Simulation summary

Q: What does PBEsol give for ordered Pd2AgZn0.5Hg0.5 (space group P4/mmm, No. 123) (periodic 1/1 multilayer)?
A: The density of electronic states g(E) within roughly 0.4 eV on either side of the Fermi level is 0.280 states/eV per atom.

Task: estimate the PBEsol result for GaCr2 (space group I4/mmm, No. 139).
Answer: density of electronic states g(E) within roughly 0.4 eV on either side of the Fermi level 0.789 states/eV per atom, G_VRH 105.8 GPa, C11 355.9 GPa, C12 149.4 GPa, C13 146.8 GPa and C33 303.2 GPa

Q: What does SCAN+rVV10 give for IrFeHf2 (space group Fm-3m, No. 225)?
A: The density of electronic states g(E) within roughly 0.4 eV on either side of the Fermi level is 0.413 states/eV per atom, the spin polarisation in the vicinity of the Fermi level is 43.49 % and the largest on-site spin moment is 1.629 μB.

Q: What does r2SCAN give for InSr2Si (space group Amm2, No. 38)?
A: The density of electronic states g(E) within roughly 0.4 eV on either side of the Fermi level is 0.366 states/eV per atom.